## La2Au4GaSi3 (#115), neutral La_{Au} (site 1 of 3), 30-atom host supercell
GGA-PBEsol results
electronic density of states near the Fermi level (within about 0.4 eV): 0.379 states/eV per atom